Calculated properties

With DFT (r2SCAN), we obtain for a Zn atom (bonded to 4 O; 3.45 Å from the defect) at interstitial H (charge -1; as a hydroxyl; nearest metals Zn at 2.6 Å, In at 2.6 Å, In at 2.9 Å, In at 2.9 Å and In at 3.0 Å) in amorphous In-Ga-Zn-O (In:Ga:Zn = 2:1:2) (remark: not checked against measurements; a learned potential made the glass; it may ionize in a larger cell; metals trap two of the electrons, and in HSE06 such forms are almost never as stable as charge +1; without the cell's charged background, about 0.2 eV higher per unit of positive charge; with the core hole its sign may differ) an initial-state chemical shift of the Zn 1s binding energy from its mean in the defect-free film of 0.04 eV and a Zn 1s BE shift (initial state only, same atom, defective minus pristine) of -0.03 eV. Calculations on a Zn atom (bonded to 4 O; 2.99 Å from the defect) at interstitial H (charge -1; as a hydroxyl; nearest metals Zn at 2.6 Å, In at 2.8 Å, Ga at 2.8 Å, In at 2.8 Å and Zn at 2.9 Å) in amorphous In-Ga-Zn-O (In:Ga:Zn = 3:1:2) with DFT (r2SCAN) (remark: not checked against measurements; a learned potential made the glass; it may ionize in a larger cell; metals trap two of the electrons, and in HSE06 such forms are almost never as stable as charge +1; without the cell's charged background, about 0.2 eV higher per unit of positive charge; with the core hole its sign may differ) yield an initial-state chemical shift of the Zn 1s binding energy from its mean in the defect-free film of 0.15 eV and a Zn 1s BE shift (initial state only, same atom, defective minus pristine) of 0.02 eV. Calculations on a Zn atom (bonded to 4 O; 3.29 Å from the defect) at an O vacancy with one H 2.7 Å away (charge -1; as H on metal; the missing O was bonded to 1 Ga and 2 Zn; the metals nearest to the vacant site are Ga at 1.4 Å, Zn at 1.8 Å, Ga at 2.9 Å, Zn at 3.4 Å and Ga at 3.7 Å) in low-density non-crystalline InGaZnO₄ (mass density 5.53 g/cm³) with DFT (r2SCAN) (remark: not checked against measurements; a learned potential made the glass; metals trap two of the electrons, and in HSE06 such forms are almost never as stable as charge +1; without the cell's charged background, about 0.2 eV higher per unit of positive charge; with the core hole its sign may differ) yield an initial-state chemical shift of the Zn 1s binding energy from its mean in the defect-free film of 0.00 eV and a Zn 1s BE shift (initial state only, same atom, defective minus pristine) of 0.27 eV. With DFT (r2SCAN), we obtain for a Zn atom (with a share of the trapped electrons; neighbours O at 2.00, 2.00 and 2.15 Å; nearest metal Zn at 2.35 Å; 3.92 Å from the defect) at interstitial H (charge -1; as a hydroxyl; nearest metals Zn at 2.2 Å, In at 2.5 Å, Zn at 2.5 Å, Zn at 2.6 Å and Zn at 2.7 Å) in amorphous In-Zn-O with In:Zn = 1:2 (remark: not checked against measurements; a learned potential made the glass; it may ionize in a larger cell; metals trap two of the electrons, and in HSE06 such forms are almost never as stable as charge +1; includes a lasting rearrangement of the glass; without the cell's charged background, about 0.2 eV higher per unit of positive charge; with the core hole its sign may differ) an initial-state chemical shift of the Zn 1s binding energy from its mean in the defect-free film of 0.86 eV and a Zn 1s BE shift (initial state only, same atom, defective minus pristine) of 0.56 eV. Calculations on a Zn atom (bonded to 5 O; to 4 O without the defect; 2.75 Å from the defect) at interstitial H (charge -1; as a hydroxyl; nearest metals Zn at 2.6 Å, Zn at 2.6 Å, Zn at 2.6 Å, Ga at 2.7 Å and Zn at 2.7 Å) in amorphous In-Ga-Zn oxide (In:Ga:Zn = 1:3:6) with DFT (r2SCAN) (remark: not checked against measurements; a learned potential made the glass; metals trap two of the electrons, and in HSE06 such forms are almost never as stable as charge +1; includes a lasting rearrangement of the glass; without the cell's charged background, about 0.2 eV higher per unit of positive charge; with the core hole its sign may differ) yield an initial-state chemical shift of the Zn 1s binding energy from its mean in the defect-free film of -0.07 eV and a Zn 1s BE shift (initial state only, same atom, defective minus pristine) of -0.42 eV. With DFT (r2SCAN), we obtain for a Zn atom (bonded to 4 O; 3.90 Å from the defect) at interstitial H (charge -1; as H on metal; nearest metals Zn at 1.7 Å, Zn at 1.7 Å, Ga at 2.9 Å, Zn at 3.2 Å and Zn at 3.2 Å) in amorphous Ga-Zn-O with Ga:Zn = 1:5 (remark: not checked against measurements; a learned potential made the glass; usually not the lowest form at this charge; without the cell's charged background, about 0.2 eV higher per unit of positive charge; with the core hole its sign may differ) an initial-state chemical shift of the Zn 1s binding energy from its mean in the defect-free film of 0.11 eV and a Zn 1s BE shift (initial state only, same atom, defective minus pristine) of -0.14 eV. Calculations on a Zn atom (bonded to 4 O; 2.45 Å from the defect) at interstitial H (charge +1; as a hydroxyl; nearest metals Zn at 2.4 Å, Zn at 2.4 Å, Zn at 2.4 Å, Zn at 2.6 Å and In at 2.7 Å) in amorphous In-Ga-Zn-O (In:Ga:Zn = 1:1:4) with DFT (r2SCAN) (remark: not checked against measurements; a learned potential made the glass; includes a lasting rearrangement of the glass; without the cell's charged background, about 0.2 eV higher per unit of positive charge; with the core hole its sign may differ) yield an initial-state chemical shift of the Zn 1s binding energy from its mean in the defect-free film of -0.02 eV and a Zn 1s BE shift (initial state only, same atom, defective minus pristine) of 0.12 eV. Calculations on a Zn atom (bonded to 3 O; to 4 O without the defect; 2.27 Å from the defect) at an O vacancy (charge 0; the missing O was bonded to 2 In, 1 Ga and 1 Zn; nearest metals Ga at 1.6 Å, In at 1.9 Å, Zn at 2.3 Å, In at 2.7 Å and Ga at 3.0 Å) in amorphous In-Ga-Zn-O (In:Ga:Zn = 1:1:2) with DFT (r2SCAN) (remark: not checked against measurements; a learned potential made the glass; includes a lasting rearrangement of the glass; with the core hole its sign may differ) yield an initial-state chemical shift of the Zn 1s binding energy from its mean in the defect-free film of 1.18 eV and a Zn 1s BE shift (initial state only, same atom, defective minus pristine) of 0.79 eV. With DFT (r2SCAN), we obtain for a Zn atom (bonded to 4 O; 3.84 Å from the defect) (the higher in shift of 2 such) at an O vacancy (charge 0; the missing O was bonded to 4 Zn; nearest metals Zn at 1.5 Å, Zn at 1.6 Å, Zn at 1.9 Å, Zn at 2.2 Å and Zn at 3.1 Å) in amorphous Ga-Zn-O with Ga:Zn = 1:2 (remark: not checked against measurements; a learned potential made the glass; with the core hole its sign may differ) an initial-state chemical shift of the Zn 1s binding energy from its mean in the defect-free film of 0.13 eV and a Zn 1s BE shift (initial state only, same atom, defective minus pristine) of 0.04 eV. Calculations on a Zn atom (bonded to 3 O; to 4 O without the defect; 1.82 Å from the defect) at an O vacancy (charge 0; the missing O was bonded to 3 In and 1 Zn; nearest metals In at 1.6 Å, Zn at 1.8 Å, In at 2.0 Å, In at 2.9 Å and In at 3.7 Å) in amorphous In-Zn-O with In:Zn = 2:1 with DFT (r2SCAN) (remark: not checked against measurements; a learned potential made the glass; includes a lasting rearrangement of the glass; with the core hole its sign may differ) yield an initial-state chemical shift of the Zn 1s binding energy from its mean in the defect-free film of 0.38 eV and a Zn 1s BE shift (initial state only, same atom, defective minus pristine) of 0.52 eV. With DFT (r2SCAN), we obtain for a Zn atom (bonded to 4 O; 3.28 Å from the defect) at an O vacancy with one H 3.9 Å away (charge -1; as H on metal; the missing O was bonded to 3 Ga; the metals nearest to the vacant site are Ga at 1.3 Å, Ga at 1.5 Å, Zn at 1.8 Å, Zn at 3.2 Å and Zn at 3.3 Å) in amorphous Ga-Zn-O with Ga:Zn = 1:1 (remark: not checked against measurements; a learned potential made the glass; metals trap two of the electrons; without the cell's charged background, about 0.2 eV higher per unit of positive charge; with the core hole its sign may differ) an initial-state chemical shift of the Zn 1s binding energy from its mean in the defect-free film of -0.40 eV and a Zn 1s BE shift (initial state only, same atom, defective minus pristine) of -0.05 eV. With DFT (r2SCAN), we obtain for a Zn atom (with a share of the trapped electrons; neighbours O at 1.95, 2.02 and 2.12 Å; nearest metal Zn at 2.48 Å; 1.62 Å from the defect) at an O vacancy (charge 0; the missing O was bonded to 4 Zn; nearest metals Zn at 1.6 Å, Zn at 1.8 Å, Zn at 1.9 Å, Zn at 2.1 Å and Zn at 3.5 Å) in amorphous In-Zn-O with In:Zn = 1:3 (remark: not checked against measurements; a learned potential made the glass; with the core hole its sign may differ) an initial-state chemical shift of the Zn 1s binding energy from its mean in the defect-free film of 0.80 eV and a Zn 1s BE shift (initial state only, same atom, defective minus pristine) of 1.11 eV. With DFT (r2SCAN), we obtain for a Zn atom (bonded to 4 O; 2.99 Å from the defect) at interstitial H (charge -1; as H on metal; nearest metals In at 1.8 Å, Zn at 1.8 Å, Zn at 2.8 Å, Zn at 2.9 Å and Zn at 3.0 Å) in amorphous In-Zn-O with In:Zn = 1:5 (remark: not checked against measurements; a learned potential made the glass; usually not the lowest form at this charge; without the cell's charged background, about 0.2 eV higher per unit of positive charge; with the core hole its sign may differ) an initial-state chemical shift of the Zn 1s binding energy from its mean in the defect-free film of -0.28 eV and a Zn 1s BE shift (initial state only, same atom, defective minus pristine) of -0.05 eV. Calculations on a Zn atom (bonded to 4 O; 2.53 Å from the defect) at interstitial H (charge -1; as a hydroxyl; nearest metals Zn at 2.3 Å, Zn at 2.5 Å, In at 2.8 Å, Zn at 3.3 Å and In at 3.3 Å) in amorphous In-Zn-O with In:Zn = 1:1 with DFT (r2SCAN) (remark: not checked against measurements; a learned potential made the glass; it may ionize in a larger cell; metals trap two of the electrons, and in HSE06 such forms are almost never as stable as charge +1; without the cell's charged background, about 0.2 eV higher per unit of positive charge; with the core hole its sign may differ) yield an initial-state chemical shift of the Zn 1s binding energy from its mean in the defect-free film of 0.17 eV and a Zn 1s BE shift (initial state only, same atom, defective minus pristine) of 0.60 eV. With DFT (r2SCAN), we obtain for a Zn atom (bonded to 4 O; 3.58 Å from the defect) at an O vacancy holding one H (charge -1; as H on metal; the missing O was bonded to 2 In, 1 Ga and 1 Zn; nearest metals Ga at 1.8 Å, In at 2.1 Å, In at 2.2 Å, Zn at 2.2 Å and In at 3.5 Å) in amorphous In-Ga-Zn-O (In:Ga:Zn = 5:1:3) (remark: not checked against measurements; a learned potential made the glass; it may ionize in a larger cell; metals trap two of the electrons, and in HSE06 such forms are almost never as stable as charge +1; without the cell's charged background, about 0.2 eV higher per unit of positive charge; with the core hole its sign may differ) an initial-state chemical shift of the Zn 1s binding energy from its mean in the defect-free film of 0.17 eV and a Zn 1s BE shift (initial state only, same atom, defective minus pristine) of 0.14 eV. Calculations on a Zn atom (bonded to 3 O and 1 H; to 4 O without the defect; 1.72 Å from the defect) at an O vacancy with one H 3.2 Å away (charge -1; as H on metal; the missing O was bonded to 1 In, 1 Ga and 1 Zn; the metals nearest to the vacant site are In at 1.7 Å, In at 2.0 Å, In at 2.3 Å, Zn at 2.3 Å and Zn at 3.7 Å) in amorphous In-Ga-Zn oxide (In:Ga:Zn = 5:1:6) with DFT (r2SCAN) (remark: not checked against measurements; a learned potential made the glass; the structure isn't a minimum in HSE06; metals trap two of the electrons, and in HSE06 such forms are almost never as stable as charge +1; without the cell's charged background, about 0.2 eV higher per unit of positive charge; with the core hole its sign may differ) yield an initial-state chemical shift of the Zn 1s binding energy from its mean in the defect-free film of 0.50 eV and a Zn 1s BE shift (initial state only, same atom, defective minus pristine) of 0.54 eV. Calculations on a Zn atom (bonded to 4 O; 3.43 Å from the defect) at an O vacancy (charge 0; the missing O was bonded to 3 Ga; nearest metals Ga at 1.3 Å, Ga at 1.8 Å, Ga at 2.9 Å, Zn at 3.4 Å and Ga at 3.5 Å) in amorphous Ga-Zn oxide (Ga:Zn = 2:1) with DFT (r2SCAN) (remark: not checked against measurements; a learned potential made the glass; includes a lasting rearrangement of the glass; with the core hole its sign may differ) yield an initial-state chemical shift of the Zn 1s binding energy from its mean in the defect-free film of -0.51 eV and a Zn 1s BE shift (initial state only, same atom, defective minus pristine) of -0.27 eV. With DFT (r2SCAN), we obtain for a Zn atom (bonded to 4 O; 3.70 Å from the defect) at an O vacancy holding one H (charge +1; as H on metal; the missing O was bonded to 4 In; nearest metals In at 2.0 Å, In at 2.4 Å, In at 2.4 Å, In at 2.9 Å and In at 3.4 Å) in amorphous In-Zn-O with In:Zn = 5:1 (remark: not checked against measurements; a learned potential made the glass; without the cell's charged background, about 0.2 eV higher per unit of positive charge; with the core hole its sign may differ) an initial-state chemical shift of the Zn 1s binding energy from its mean in the defect-free film of -0.11 eV and a Zn 1s BE shift (initial state only, same atom, defective minus pristine) of -0.10 eV. With DFT (r2SCAN), we obtain for a Zn atom (bonded to 4 O and 1 H; to 4 O without the defect; 2.20 Å from the defect) at an O vacancy holding two H (charge 0; as two H on metals; the missing O was bonded to 2 Ga and 1 Zn; nearest metals Ga at 1.7 Å, Zn at 2.6 Å, Ga at 2.6 Å, Ga at 3.1 Å and Ga at 3.1 Å) in amorphous In-Ga-Zn-O (In:Ga:Zn = 1:2:1) (remark: not checked against measurements; a learned potential made the glass; includes a lasting rearrangement of the glass; with the core hole its sign may differ) an initial-state chemical shift of the Zn 1s binding energy from its mean in the defect-free film of -0.05 eV and a Zn 1s BE shift (initial state only, same atom, defective minus pristine) of -0.01 eV. Calculations on a Zn atom (neighbours O at 1.95, 1.96 and 1.97 Å; H at 1.70 Å; nearest metal Ga at 2.96 Å; 1.7 Å from the defect) at interstitial H (charge -1; as H on metal; nearest metals Zn at 1.7 Å, Ga at 1.7 Å, Ga at 2.6 Å, Ga at 2.6 Å and Ga at 3.3 Å) in amorphous Ga-Zn-O with Ga:Zn = 5:1 with DFT (r2SCAN) (remark: not checked against measurements; a learned potential made the glass; usually not the lowest form at this charge; without the cell's charged background, about 0.2 eV higher per unit of positive charge; with the core hole its sign may differ) yield an initial-state chemical shift of the Zn 1s binding energy from its mean in the defect-free film of 0.39 eV and a Zn 1s BE shift (initial state only, same atom, defective minus pristine) of 0.23 eV. With DFT (r2SCAN), we obtain for a Zn atom (bonded to 5 O; 3.76 Å from the defect) at an O vacancy holding one H (charge +1; as H on metal; the missing O was bonded to 1 In, 1 Ga and 2 Zn; nearest metals Ga at 1.9 Å, Zn at 2.3 Å, In at 2.5 Å, Zn at 2.6 Å and Ga at 3.2 Å) in amorphous In-Ga-Zn oxide (In:Ga:Zn = 3:2:1) (remark: not checked against measurements; a learned potential made the glass; includes a lasting rearrangement of the glass; without the cell's charged background, about 0.2 eV higher per unit of positive charge; with the core hole its sign may differ) an initial-state chemical shift of the Zn 1s binding energy from its mean in the defect-free film of -0.04 eV and a Zn 1s BE shift (initial state only, same atom, defective minus pristine) of 0.02 eV. With DFT (r2SCAN), we obtain for a Zn atom (bonded to 4 O; 3.02 Å from the defect) at an O vacancy holding two H (charge 0; as two H on metals; the missing O was bonded to 2 In and 1 Ga; nearest metals Ga at 1.8 Å, In at 2.1 Å, In at 2.5 Å, Ga at 3.0 Å and Zn at 3.0 Å) in amorphous In-Ga-Zn-O (In:Ga:Zn = 2:3:1) (remark: not checked against measurements; a learned potential made the glass; with the core hole its sign may differ) an initial-state chemical shift of the Zn 1s binding energy from its mean in the defect-free film of 0.24 eV and a Zn 1s BE shift (initial state only, same atom, defective minus pristine) of 0.10 eV.